DFT results

Crystal; Space group; Method; Result
KLiIn2O4; Cmcm, No. 63; r2SCAN+SOC; "hole-band spin splitting 0.00 meV; VB spin-splitting coefficient α 0.00 eV Å; conduction-band spin splitting 0.00 meV; conduction-band spin-splitting coefficient α 0.00 eV Å"
Sr6Zn2Bi; Immm, No. 71; DFT (r2SCAN); density of states at the Fermi energy including spin-orbit interaction 0.57 per eV per atom
Ca3Pd8Ga; R3m, No. 160; DFT (r2SCAN); "nearest-neighbour Pd–Pd distance 2.66 Å; nearest-neighbour Pd–Ga distance 2.68 Å; nearest-neighbour Ca–Pd distance 2.99 Å"
CoNi3Si4; P21/m; DFT (r2SCAN); "cobalt 3d density of states at the Fermi energy per eV per cobalt atom 0.45; nickel 3d density of states at the Fermi energy per eV per nickel atom 0.26; silicon 3p density of states at the Fermi energy per eV per silicon atom 0.15"
Fe2NiAl3; Pmmm; DFT (r2SCAN); net spin moment 0.0 μB/atom
CaRhSi; P21/c, No. 14; DFT (r2SCAN); "interband contribution to ε2 at 3 eV 12; interband contribution to ε2 at 5 eV 5.1"
LaY3Sc4O12; Pm, No. 6; hybrid DFT (HSE06); "theoretical minimum direct band gap 6.14 eV; theoretical fundamental gap including spin–orbit effects 6.14 eV"
ReCl3; R-3m; r2SCAN+rVV10; "B/G ratio 1.82; longitudinal sound velocity vL 2.37 km s⁻¹; shear-wave speed cs 1.34 km s⁻¹; average sound velocity 1.49 km s⁻¹; Debye temperature 151 K; minimum lattice thermal conductivity 0.32 W/m-K"
Rb2TlYCl6; P21/c; r2SCAN+rVV10; "mean Bader effective charge QB of Rb 0.87 e; mean Bader effective charge QB of Tl 0.75 e; mean Bader effective charge QB of Y 2.18 e; mean Bader effective charge QB of Cl -0.78 e"
Ba4Mg; I4/mmm, No. 139; DFT (r2SCAN); "interband contribution to ε2 at 0.5 eV 36; interband contribution to ε2 at 0.75 eV 35; interband contribution to ε2 at 1 eV 31; interband contribution to ε2 at 1.25 eV 20; interband contribution to ε2 at 1.5 eV 13; interband contribution to ε2 at 2 eV 8.8"
Mg6RhPd; I4/mmm; DFT (r2SCAN); "rhodium 4d density of states at the Fermi energy per eV per rhodium atom 0.41; palladium 4d density of states at the Fermi energy per eV per palladium atom 0.15"
Zr2ON2; P1, No. 1; DFT (r2SCAN); "mean Bader atomic volume of zirconium 10.9 Å³; mean Bader atomic volume of oxygen 13.4 Å³; mean Bader atomic volume of nitrogen 15.0 Å³"